Simulation summary

Formula; Method; Remark; Result
crystalline RuTi/a-HfO2 gate stack, with 4.5 O/nm² at the interface; DFT-r2SCAN; "a learned potential made the glass; this method failed its lab check"; effective work function 4.200 eV
ScGe (111)/TiO2 (110) [P4_2/mnm] interface; r2SCAN+rVV10; -; "shortest nearest-neighbour distance across the interface 1.85 Å; interfacial dipole energy -0.88 eV"
ScSb (100)/LaCuOSe (102) interface; r2SCAN+rVV10; this method failed a lab check: work of separation; work of interfacial separation 1.22 J/m²
LaZn/GaN (0001) Schottky contact; DFT-r2SCAN; -; interface energy 0.22 J/m²